Calculated properties

At the r2SCAN level, Mn on Ti's site in TiTaN2 [I41/amd] (an ordered alloy) (remark: not checked against measurements) shows a solution energy (against bulk Mn and bulk Ti) of 2.28 eV. According to optB86b-vdW on r2SCAN geometries, a Sn interstitial (Sn_i) in TaN [P-6m2] (remark: not checked against measurements; it pushes an atom of N off its site) has a solution energy (against bulk Sn) of 14.55 eV. At the r2SCAN level, Ge at the Ti position (Ge_Ti) in TiC [Fm-3m] (remark: not checked against measurements) shows a solution energy (against bulk Ge and bulk Ti) of 6.28 eV. According to PBEsol on rescaled r2SCAN geometries, I trapped at a vacancy in W [Pm-3n] (the lowest of the inequivalent W sites, I next to 14 W, including the vacancy's formation, I taken from I2 gas) (remark: not checked against measurements) has a solution energy (without zero-point energy) of 4.27 eV and a solution energy (with zero-point energy from r2SCAN) of 4.29 eV. At the PBEsol on r2SCAN geometries level, Zr at the Os position (Zr_Os) in OsAl [Pm-3m] (remark: not checked against measurements) shows a solution energy (against bulk Zr and bulk Os) of 0.17 eV. At the HSE06 on r2SCAN geometries level, an extra Sn atom in organosilicate glass (SiCOH) with one methyl group to three Si (charge +1, Fermi level at mid-gap, mean over cells' lowest sites) (remark: not checked against measurements; the glass is a bond-switching model) shows a solution energy (against a free Sn atom) of -0.70 eV. According to r2SCAN+rVV10 on r2SCAN geometries, an Mo atom dissolved interstitially in amorphous Al2SiO5 (charge state 0, averaged over the lowest-energy site in each cell) (remark: not checked against measurements; a learned potential made the glass) has a solution energy (against bulk Mo) of 3.42 eV and a solution energy (against a free Mo atom) of -2.57 eV. According to r2SCAN+rVV10 on r2SCAN geometries, one additional Rh atom in an amorphous borosilicate network with four B atoms per 15 Si atoms (charge state 0, averaged over the lowest-energy site in each cell) (remark: not checked against measurements; the glass is a bond-switching model) has a solution energy (against bulk Rh) of 3.94 eV and a solution energy (against a free Rh atom) of -1.85 eV.